First-principles data

## tetragonal ZrSiO4 (space group I4_1/amd, tetragonal), interstitial C atom
DFT-r2SCAN results
carbon Bader net charge at a total defect charge of +4: 2.08 e
carbon Bader net charge at a total defect charge of +2: 1.01 e
carbon Bader net charge at a total defect charge of 0: -0.17 e
carbon Bader net charge at a total defect charge of -1: -0.72 e
carbon Bader net charge at a total defect charge of -2: -1.21 e